Calculated properties

Task: estimate the r²SCAN result for orthorhombic Y2Tl3Pb3 [Pmmm, No. 47].
Answer: density 10.61 g/cm³, energy above competing phases 18 meV/atom, cohesive energy 3.22 eV/atom and states at Fermi level 0.48 per eV per atom

Q: What does PBE give for FeOCl-type TiOCl [Pmmn]?
A: The density is 2.92 g/cm³, the energy above competing phases is 13 meV/atom, the cohesive energy is 5.61 eV/atom and the states at Fermi level is 0.60 per eV per atom.
When it is measured, the density is 3.14 g/cm³ (FeOCl type, 293 K, pycnometry).

Task: estimate the r²SCAN+rVV10 result for orthorhombic B2O3 [Cmcm, No. 63] (nonmagnetic calculation).
Answer: density 2.44 g/cm³ and cohesive energy 6.77 eV/atom
Experimentally, B2O3 (amorphous, vitreous) has a density of 1.844 g/cm³ (298 K). Experimentally, B2O3 (phase not stated) has a cohesive energy of 6.467 eV per atom (heats of formation).

Q: What does r²SCAN+rVV10 give for α-PdCl2?
A: The density is 4.38 g/cm³ and the cohesive energy is 3.03 eV/atom.
Experimentally, it has a density of 4 g/cm³ (rhombic). Experimentally, PdCl2 (phase not stated) has a cohesive energy of 2.83 eV per atom (heats of formation).

Task: estimate the r²SCAN result for Ca3PCl3 [Pm-3m].
Answer: density 2.33 g/cm³, energy above competing phases -43 meV/atom and cohesive energy 4.25 eV/atom

Task: estimate the r²SCAN result for monoclinic Li2RaZn2O4 [C2/m, No. 12].
Answer: density 6.48 g/cm³, energy above competing phases 29 meV/atom and cohesive energy 4.07 eV/atom

Task: estimate the r²SCAN+rVV10 result for orthorhombic ThRuSe3 [Pnma, No. 62].
Answer: density 8.81 g/cm³ and cohesive energy 5.51 eV/atom

Task: estimate the r²SCAN result for hexagonal Zr2NiAl3 [P6_3/mmc, No. 194].
Answer: density 5.38 g/cm³, energy above competing phases 9 meV/atom, cohesive energy 5.10 eV/atom and states at Fermi level 0.60 per eV per atom

Q: What does PBE give for monoclinic Cu5FeS12 [P2/m, No. 10] (nonmagnetic calculation)?
A: The density is 4.31 g/cm³, the cohesive energy is 3.44 eV/atom and the states at Fermi level is 0.48 per eV per atom.

Task: estimate the r²SCAN+rVV10 result for monoclinic CaSnO2F2 [P2_1/c, No. 14].
Answer: density 4.74 g/cm³ and cohesive energy 5.09 eV/atom

Task: estimate the r²SCAN result for tetragonal ordered Mg0.5Cd0.5N6 [I-4, No. 82].
Answer: density 0.75 g/cm³, energy above competing phases 438 meV/atom and cohesive energy 3.99 eV/atom

Q: What does r²SCAN give for tetragonal FeGeSb2 [I-42d, No. 122]?
A: The density is 5.50 g/cm³, the cohesive energy is 3.15 eV/atom and the states at Fermi level is 0.068 per eV per atom.

Task: estimate the r²SCAN+U+rVV10 result for Rb2MgCrCl6 [P4/mmm].
Answer: density 3.11 g/cm³, energy above competing phases 11 meV/atom and states at Fermi level 0.09 per eV per atom

Q: What does r²SCAN give for rhombohedral K3AsO3S [R3c, No. 161]?
A: The density is 2.63 g/cm³, the energy above competing phases is -1 meV/atom and the cohesive energy is 3.80 eV/atom.

Task: estimate the r²SCAN+rVV10 result for monoclinic CrIBr2 [C2/m, No. 12].
Answer: density 4.82 g/cm³, energy above competing phases 3 meV/atom and cohesive energy 2.97 eV/atom

Task: estimate the r²SCAN+rVV10 result for tetragonal Cs2Cd3Te4 [P4_2/mcm, No. 132].
Answer: density 5.49 g/cm³, energy above competing phases 20 meV/atom and cohesive energy 2.58 eV/atom
In experiments on Cs2Cd3Te4 (phase not stated), the density is 5.54 g/cm³.

Q: What does r²SCAN give for Na3ScO3 [C2/m]?
A: The density is 2.58 g/cm³ and the cohesive energy is 4.47 eV/atom.

Task: estimate the PBE result for orthorhombic Ta3Co2B3 [Cmcm, No. 63].
Answer: density 12.97 g/cm³, energy above competing phases 21 meV/atom, cohesive energy 7.30 eV/atom and states at Fermi level 0.71 per eV per atom

Task: estimate the r²SCAN result for trigonal CsLuCd3Te5 [P3m1, No. 156].
Answer: density 5.79 g/cm³, energy above competing phases 27 meV/atom and cohesive energy 2.91 eV/atom

Task: estimate the r²SCAN+D4 result for TeO2 [Pnma].
Answer: density 6.15 g/cm³ and energy above competing phases 71 meV/atom
Experimentally, TeO2 (phase not stated) has a density of 5.91 g/cm³ (one of two forms listed, form not named).

Q: What does r²SCAN give for O-phase Ti2NbAl?
A: The density is 5.34 g/cm³, the energy above competing phases is -11 meV/atom, the cohesive energy is 5.15 eV/atom and the states at Fermi level is 0.70 per eV per atom.

Task: estimate the PBE result for cubic VMnH6 [F-43m, No. 216].
Answer: density 3.86 g/cm³ and cohesive energy 2.78 eV/atom

Q: What does r²SCAN+rVV10 give for Ac3SbSe2 [P63/mmc]?
A: The density is 7.87 g/cm³, the energy above competing phases is 21 meV/atom, the cohesive energy is 5.22 eV/atom and the states at Fermi level is 0.30 per eV per atom.

Task: estimate the r²SCAN result for rhombohedral Zr2Fe3Al [R-3m, No. 166].
Answer: density 6.81 g/cm³, energy above competing phases 15 meV/atom, cohesive energy 5.12 eV/atom and states at Fermi level 0.78 per eV per atom

Task: estimate the r²SCAN result for triclinic KC4N3 [P-1, No. 2].
Answer: density 1.50 g/cm³, energy above competing phases 278 meV/atom and cohesive energy 5.62 eV/atom

Q: What does r²SCAN give for orthorhombic SrPbO3?
A: The density is 7.71 g/cm³, the energy above competing phases is -23 meV/atom and the cohesive energy is 4.56 eV/atom.
In the lab, SrPbO3 (Pnma) shows a density of 7.79 g/cm³ (orthorhombic distorted perovskite).

Q: What does r²SCAN give for orthorhombic Ag2CuO2 [Immm, No. 71]?
A: The density is 8.02 g/cm³, the energy above competing phases is 53 meV/atom, the cohesive energy is 3.42 eV/atom and the states at Fermi level is 0.14 per eV per atom.

Q: What does r²SCAN give for In2WO4 [P-3m1]?
A: The density is 5.87 g/cm³, the energy above competing phases is 137 meV/atom and the cohesive energy is 5.10 eV/atom.

Q: What does r²SCAN+D4 give for triclinic S2O3Cl3 [P-1, No. 2]?
A: The density is 2.20 g/cm³ and the energy above competing phases is 134 meV/atom.

Q: What does r²SCAN+rVV10 give for tetragonal Ta3NiSe [P4/nmm, No. 129]?
A: The density is 13.25 g/cm³, the cohesive energy is 6.90 eV/atom and the states at Fermi level is 0.474 per eV per atom.

Task: estimate the r²SCAN result for LaCm3O6 [P3m1].
Answer: density 10.55 g/cm³, energy above competing phases 10 meV/atom and cohesive energy 6.77 eV/atom

Q: What does PBEsol give for Li5AlO4 [P-4m2]?
A: The density is 2.25 g/cm³.
In experiments on Li5AlO4 (phase not stated), the density is 2.22 g/cm³.